DFT results

Fe2GaAl in Fm-3m, V_Al^{0}, supercell size: 32 atoms by r²SCAN (remark: doubtful) => net μ_spin per cell 34.75 Bohr magnetons
double perovskite strontium aluminum tantalate in Fm-3m, Pt_Ta, on 1 of 4 sublattice sites by SCAN => net μ_spin per cell 1 Bohr magnetons, largest local spin magnetic moment μ_spin 0.363 Bohr magnetons
LiF2H in R-3m, S_F, on 1 of 16 sublattice sites by mBJ => net μ_spin per cell 1 Bohr magnetons, largest local spin magnetic moment μ_spin 0.769 Bohr magnetons
KCN4HO5 in Cc, neutral N vacancy (site 3 of 4), 24-atom cell by LAK => net μ_spin per cell 1 Bohr magnetons, largest local spin magnetic moment μ_spin 0.442 Bohr magnetons
wolframite-type InVO4 in P2/c, Sc substituting for V, 1 in 4 by r2SCAN+D3(BJ) => net μ_spin per cell 2 Bohr magnetons, largest local spin magnetic moment μ_spin 0.574 Bohr magnetons
Mg3Cd2Zn3Se8 in Pm, Sb substituting for Se (site 7 of 8), 1 in 16 by LDA (remark: doubtful: the moment doesn't fit the electron count, so bands are partly filled on this k-mesh) => net μ_spin per cell 0.556 Bohr magnetons, largest local spin magnetic moment μ_spin 0.283 Bohr magnetons
MgAg2SnS4 in P-42m, As_S, on 1 of 16 sublattice sites by mBEEF => net μ_spin per cell 1 Bohr magnetons, largest local spin magnetic moment μ_spin 0.257 Bohr magnetons
GdTaO4 (gadolinium tantalate) in P2/c, C_O (4-fold site), on 1 of 16 sublattice sites by r²SCAN => net μ_spin per cell 28 Bohr magnetons, largest local spin magnetic moment μ_spin 6.751 Bohr magnetons
LaCrP2O8 in P-3, Ge substituting for P, 1 in 6 by TASK => net μ_spin per cell 7.999 Bohr magnetons, largest local spin magnetic moment μ_spin 2.859 Bohr magnetons
Ba4SeTe3 in Cmmm, V_Ba^{0} (next to 2 Se and 4 Te), supercell size: 32 atoms by DD-r2SCANH (remark: doubtful) => net μ_spin per cell 2 Bohr magnetons
chalcopyrite silver indium telluride, Fe_In, on 1 of 10 sublattice sites by HSE => net μ_spin per cell 5 Bohr magnetons, largest local spin magnetic moment μ_spin 3.850 Bohr magnetons
UV2O6 in P-31m, In_V, on 1 of 6 sublattice sites by HISS => net μ_spin per cell 10 Bohr magnetons, largest local spin magnetic moment μ_spin 1.441 Bohr magnetons
CuBC4N4 (copper(I) tetracyanoborate) in P-43m, Pt_Cu, on 1 of 4 sublattice sites by PBEsol+SOC => net μ_spin per cell 0.987 Bohr magnetons, largest local spin magnetic moment μ_spin 0.650 Bohr magnetons, maximum absolute m_orb over all atomic sites 0.253 Bohr magnetons
MgFe2O4 in P2/m, Ti substituting for Fe, 1 in 8 by r²SCAN => net μ_spin per cell 4 Bohr magnetons, largest local spin magnetic moment μ_spin 3.747 Bohr magnetons
Ca4IrO6 in R-3c, Cd_Ir, on 1 of 4 sublattice sites by PBEsol+SOC => net μ_spin per cell 0.950 Bohr magnetons, largest local spin magnetic moment μ_spin 0.221 Bohr magnetons, maximum absolute m_orb over all atomic sites 0.179 Bohr magnetons
α-FeSO4 in Cmcm, neutral Fe-on-S antisite, 36-atom cell by N12 (remark: doubtful: the moment doesn't fit the electron count, so bands are partly filled on this k-mesh) => net μ_spin per cell 21.76 Bohr magnetons, largest local spin magnetic moment μ_spin 3.672 Bohr magnetons